YZrSb (space group I4/mmm) | DFT (PBEsol) | density of states within about 0.4 eV of the Fermi level 0.902 states/eV per atom
NaAcPb2S4 (space group I4/mmm), (100) surface, thickness t = 5.9 Å | BEEF-vdW (remark: doubtful: it includes the strain energy of another functional's geometry) | surface energy 0.31 J/m²
InAlB4N6 (space group P3m1), Pb substituting for Al (Pb_Al), sublattice concentration 1/4 | DFT-LDA (remark: doubtful: it includes the strain energy of another functional's geometry) | substitution energy 9.12 eV
Ti10FeSb5 (space group C2), neutral Ti vacancy (V_Ti) (15-fold site), 32-atom simulation cell | DFT (PBEsol) | density of states within about 0.4 eV of the Fermi level 1.034 states/eV per atom | largest spin moment on one atom 0.000 μB
Sc2CoSi2 (space group P4/mbm) | DFT (PBEsol) | density of states within about 0.2 eV of the Fermi level 0.733 states/eV per atom
Ta2Fe3Ni (space group R-3m), Sn substituting for Ta (Sn_Ta), sublattice concentration 1/8 | SevenNet-0 (machine-learned potential) | substitution energy 1.16 eV
ordered ZnS0.8Te0.2 (space group I-4), neutral H interstitial defect (H_i), 30-atom simulation cell | HSEsol (remark: doubtful) | theoretical widest gap near the Fermi level 1.277 eV
Hf4VC5, thin (001)-oriented layer, t_film ≈ 11 Å, surface ∥ parent {100}_cubic, outermost C → Ge | mBEEF | density of states within about 0.2 eV of the Fermi level 0.437 states/eV per atom